We ran DFT-r2SCAN on an In atom (with a share of the trapped electrons; neighbours O at 2.19, 2.21, 2.22, 2.49 and 2.55 Å; nearest metal In at 2.81 Å; 3.54 Å from the defect) at interstitial H (charge -1; as a hydroxyl; nearest metals Zn at 2.4 Å, In at 2.6 Å, In at 2.9 Å, In at 3.0 Å and In at 3.0 Å) in In-Zn-O in the amorphous phase (In:Zn at. ratio 5:1) (remark: not checked against measurements; a learned potential made the glass; the structure isn't a minimum in HSE06; it may ionize in a larger cell; metals trap two of the electrons, and in HSE06 such forms are almost never as stable as charge +1; includes a lasting rearrangement of the glass; without the cell's charged background, about 0.2 eV higher per unit of positive charge; with the core hole its sign may differ) and found that its initial-state In 1s binding energy relative to the average for indium in the defect-free film is 0.35 eV and its In 1s binding energy shift without final-state effects, relative to the same atom in the absence of the defect is -0.18 eV.
When an In atom (bonded to 4 O; 3.09 Å from the defect) at interstitial H (charge -1; as a hydroxyl; nearest metals Zn at 2.4 Å, Zn at 2.5 Å, Zn at 2.5 Å, Zn at 2.6 Å and In at 3.0 Å) in In-Zn-O in the amorphous phase (In:Zn at. ratio 2:1) is calculated with DFT-r2SCAN (remark: not checked against measurements; a learned potential made the glass; it may ionize in a larger cell; metals trap two of the electrons, and in HSE06 such forms are almost never as stable as charge +1; without the cell's charged background, about 0.2 eV higher per unit of positive charge; with the core hole its sign may differ), the initial-state In 1s binding energy relative to the average for indium in the defect-free film is 0.29 eV and the In 1s binding energy shift without final-state effects, relative to the same atom in the absence of the defect is 0.01 eV.